LDA gives Zr2Ag2In3Sn (space group Fmmm) (remark: doubtful: it includes the strain energy of another functional's geometry) an energy of mixing from ZrAgIn2 and ZrAgSn2 in the P4/mmm structure of -17.58 meV/atom.